Task: estimate the ωB97M-V/SMD//B3LYP-D4 result for HF2⁻-induced Si–N bond scission at the SiF2-NH unit of the silicon nitride model ring SiF2NH(SiH2NH)3 in water (extra explicit waters: 3, etchant: 1 M, mechanism: associative) (remark: this method missed its lab check).
Answer: electronic energy of the pre-reaction complex with respect to the separated reactants -39.5 kJ mol⁻¹, Eel(TS1, Si-F formation) − Eel(separated reactants) -34.7 kJ mol⁻¹, electronic energy of adduct IM1 with respect to the separated reactants -76.7 kJ mol⁻¹, electronic energy of the second saddle point (2 H transferred) relative to the separated-reactant asymptote -54.5 kJ mol⁻¹, E_elec rel. to isolated reactants (2nd intermediate, adduct) -89.0 kJ mol⁻¹ and electronic energy of the adduct (third intermediate) referenced to the infinitely separated reactants -79.1 kJ mol⁻¹

Q: What does ωB97M-V/SMD//B3LYP-D4 give for aqueous-phase rupture of the Si-H bond of the Si model SiH2(SiH3)-H by HF2⁻ accompanied by NH4⁺ (1 M pre-complexed etchant, +3 explicit H2O, associative route) (remark: this method missed its lab check)?
A: The electronic energy of the pre-reaction complex with respect to the separated reactants is -13.6 kJ mol⁻¹, the electronic energy ΔE of transition state 1 (hydrogen transfer and Si–F bond formation) referenced to the free reactants is 23.6 kJ mol⁻¹, the adduct-intermediate electronic energy measured from the reactants at infinite separation is 21.1 kJ mol⁻¹, the electronic energy of TS2 (Si–H bond cleavage and H transfer) relative to separated reactants is 30.9 kJ mol⁻¹ and the electronic energy of the product complex relative to the isolated reactants is -81.9 kJ mol⁻¹.

Task: estimate the ωB97M-V/SMD//B3LYP-D4 result for F⁻ attack on SiH(SiH3)(OH)–H (molecular model of silicon) in water with rupture of the Si–H bond (extra explicit waters: 3, etchant: 1 M, mechanism: associative) (remark: this method missed its lab check).
Answer: electronic energy of the pre-reaction complex with respect to the separated reactants -44.2 kJ mol⁻¹, adduct-intermediate electronic energy measured from the reactants at infinite separation -42.0 kJ mol⁻¹, electronic energy of the second transition state relative to the separated reactants (Si-H breaks and 2 H transfers) 24.5 kJ/mol and electronic energy of the product complex relative to the isolated reactants -84.3 kJ mol⁻¹

Task: estimate the ωB97M-V/SMD//B3LYP-D4 result for F⁻-induced Si–N bond scission in SiF3-N(SiH3)2 (a cluster representing silicon nitride) in water (extra explicit waters: 4, etchant: 1 M, mechanism: associative) (remark: this method missed its lab check).
Answer: electronic energy of the pre-reaction complex with respect to the separated reactants -32.7 kJ mol⁻¹, electronic energy of adduct IM1 with respect to the separated reactants -107.1 kJ mol⁻¹, TS2 electronic energy referenced to the free reactants (Si-O bond-forming step) -84.1 kJ mol⁻¹, E_elec rel. to isolated reactants (2nd intermediate, adduct) -102.2 kJ mol⁻¹, ΔEel for separated reactants → TS3 (3 H transferred) -54.6 kJ mol⁻¹ and electronic energy of the adduct (third intermediate) referenced to the infinitely separated reactants -120.3 kJ mol⁻¹